Simulation summary

LDA run on Al5PAsSb3 (space group R3m), (11-20) surface, 4.2 Å film finished: ionization potential = 5.5 eV
r2SCAN run on chalcopyrite AgInSe2, Lu_Ag, 1 in 8 finished: substitution energy = -1.3 eV